Computed values

crystal, symmetry, case, functional, result, observed
O6RuSr2Y, #148, -, LDA, net spin moment 0.3 Bohr magnetons per atom, -
tetragonal PbTiO3, P4mm, -1.5% biaxial strain in the (001) plane, GGA-PBEsol, lowest ω_opt(Γ) (< 0 if imaginary) 99.28 cm⁻¹; mean high-frequency relative permittivity 6.809; direction-averaged n(0) 2.609; birefringence (n_e − n_o) -0.100, "unstrained PbTiO3 (P4mm): electronic permittivity 6.25; unstrained PbTiO3 (tetragonal, P4mm): refractive index 2.75 (at 589 nm)"
AlLu4NbO10, #9, +1.5% biaxial strain in the (001) plane, HSE03, computed band-gap energy 4.8 eV, -
AlCo8Ta3, #160, at 15 GPa, TPSS, N(E) within ~0.4 eV of E_F 1.224 states/eV per atom; spin polarization ratio near the Fermi energy -16.31 %; maximum atom-resolved spin moment 0.380 μ_B, -